[DFT (PBEsol)] monoclinic P21/c HfO₂ doped with 6.25% Ti on the cation sites, coherent with the (001) plane of the polar phase at -3% biaxial strain, in its own most stable orientation, one SQS supercell (Hf₃₀Ti₂O₆₄) (remark: not checked against measurements): mean static relative permittivity at constant strain = 18.2, clamped static out-of-plane κ for the long axis along the film normal and the 2-fold axis in the film plane = 15.5, ε∞ (mean) = 5.15, smallest principal component of the clamped static dielectric tensor = 15.0, intermediate principal static κ at fixed strain = 19.2, largest principal static εr at constant strain = 20.4
[DFT-LDA] t-phase Hf₀.₅Zr₀.₅O₂ (P42/nmc) with 6.25% Sr (cation-site basis) and 3.12% compensating O vacancies (O-site basis), coherent with the (111) plane of the polar phase at +2% biaxial strain, in its own most stable orientation, one SQS supercell (Hf₁₅Zr₁₅Sr₂O₆₂) (remark: the same calculation in r2SCAN+rVV10 missed its lab check; the tetragonal cell is distorted, and is tetragonal only on average): mean static relative permittivity at constant strain = 29.3, zero-frequency out-of-plane permittivity, strain-clamped, with the fourfold axis roughly 55° from the film normal = 24.0, smallest principal component of the clamped static dielectric tensor = 22.4, intermediate principal static κ at fixed strain = 25.8, largest principal static εr at constant strain = 39.7